First-principles data

* GaN (wurtzite), Sc content 41.7% of cation sites, (0001) thin film, in-plane biaxial strain 0%, one Ga28Sc20N48 quasirandom supercell, homogeneous ferroelectric switching along the path through the planar h-BN-like configuration: PBEsol spontaneous polarization (half the charge switched along c) 111.7 μC/cm²
* the reaction Al(C2H5)F2* → AlF2* + C2H5* on Al/Ni-terminated NiAl(110): RPBE//rev-vdW-DF2 activation barrier from the adsorbed reactant 0.90 eV, energy of the transition state relative to the gas-phase reactant -0.07 eV
* the reaction N2H4* + Cl* → NH2NH* + HCl* on Cu(111): rev-vdW-DF2 N-H distance in the transition state (breaking bond) 1.72 Å, H-Cl distance in the transition state (forming bond) 1.38 Å, magnitude of the transition state's imaginary frequency (rigid slab) 100 cm-1, net Bader charge on the adsorbate in the transition state -0.47 e, zero-point correction to the forward barrier -0.14 eV
* amorphous In-Ga-Zn-O (In:Ga:Zn = 3:2:1), O vacancy holding two H (charge +1; as H2; the missing O was bonded to 2 In, 1 Ga and 1 Zn; nearest metals Ga at 2.0 Å, Zn at 2.6 Å, In at 2.8 Å, In at 3.1 Å and In at 3.6 Å): LAK on r2SCAN geometries (remark: not checked against measurements; a learned potential made the glass; it may ionize in a larger cell; this form is never the stable one in HSE06) standard deviation of the whole ESR pattern from In, Ga and H hyperfine splittings 120.5 mT, standard deviation of the whole ESR pattern from In, Ga and H hyperfine splittings (without the nucleus that adds most) 44.1 mT, participation ratio of the spin (as a share of a cell of about 170 atoms) 0.025
* amorphous Al2O3 surface bearing 7.2 OH groups per nm², H2O adsorbed on a full inhibitor layer of aniline (bound by aniline + OH* → C6H6N* + H2O; 4.5 per nm²), in-plane cell area 1.11 nm²: transition-state theory on r2SCAN+rVV10 (remark: this method missed its lab check on layers' densities and losses; one patch of a glass that a learned potential made; the slab has a lower form) Arrhenius activation energy of molecular desorption (250 °C) 0.90 eV, log10 of the prefactor of molecular desorption in s⁻¹ (250 °C) 16.9, log10 of the rate constant of molecular desorption in s⁻¹ (150 °C) 6.1, log10 of the rate constant of molecular desorption in s⁻¹ (250 °C) 8.2, log10 of the rate constant of molecular desorption in s⁻¹ (350 °C) 9.6, log10 of the rate constant of molecular desorption in s⁻¹ (450 °C) 10.6
* reaction HF + As(OH)2(OAs(OH)2) → AsF(OH)2 + As(OH)3 in aqueous solution, un-ionized molecules at 1 M in pure water, without explicit solvation: PBE0-D3(BJ)/SMD//B3LYP-D4 (remark: checked against only a few measurements; the continuum hydrates HF too weakly) Gibbs energy of reaction at 25 °C -36.3 kJ/mol
* borophosphosilicate glass (Si28B6P4O75, B:P:Si = 3:2:14), reaction B-O + NH3 → B-NH2 + H-O of one molecule with one B-O bond, for one 1.37 Å B–O bond chosen for a low-energy transition state, attacked B bonded to 3 O, leaving O bonded to 1 B and 1 Si with a bond angle of 144°: rev-vdW-DF2 on r2SCAN+rVV10 geometries (remark: the same calculation in r2SCAN+rVV10 missed its lab check on reaction energies; the glass is a bond-switching model) reaction energy (from the free gas and the empty glass, negative if favourable) 0.24 eV
* isolated Nb atom on a suspended pristine InSe monolayer, at the site with the largest binding energy: r2SCAN+rVV10 (remark: a lower state that displaces an atom of the sheet isn't counted) distance from the sheet's mid-plane 0.00 Å, Bader charge of Nb 0.58 e, Hirshfeld moment of Nb 2.07 μB, net spin moment 3 μB, shortest Nb-In distance 2.73 Å, shortest Nb-Se distance 2.84 Å
* Cu2O(100) surface bearing 5.6 bridging OH groups per nm², representing the native oxide of copper, reaction O-H* + AlMe3 → O-AlMe2* + CH4 (AlMe3 = trimethylaluminium), surface cell area 1.43 nm², p = 10 Pa: transition-state theory on optB88-vdW//r2SCAN+rVV10 (remark: not checked against measurements) Arrhenius activation energy of desorption of the gaseous product (250 °C) 0.19 eV, log10 of the rate constant of desorption of the gaseous product in s⁻¹ (250 °C) 11.1
* the reaction MoO(OH)Cl2* + H* → MoOCl2* + H2O* on Si-terminated Mo3Si(110): r2SCAN+rVV10//rev-vdW-DF2 (remark: this method puts whole depositions too far uphill) reaction energy (each species adsorbed separately) 0.35 eV
* anatase TiO2 with 4 Si for Ti in 8 formula units, one quasi-random cell, stress-free, space group P2221: r2SCAN+rVV10 (remark: not checked against measurements) mean bond length of Si 1.793 Å, shortest bond of Si 1.745 Å, effective coordination number of Si 5.9, largest displacement of Si from its ideal site 0.15 Å, mean bond length of Ti 1.922 Å, shortest bond of Ti 1.883 Å
* a-In2O3, O atom (bonded to 3 In at 2.03 to 2.13 Å) (the 3rd highest in coupling of 3 such), quenched structure 4, no defects: LAK on r2SCAN geometries (remark: such values missed their lab check; a learned potential made the glass) quadrupole coupling C_Q of ¹⁷O 3.30 MHz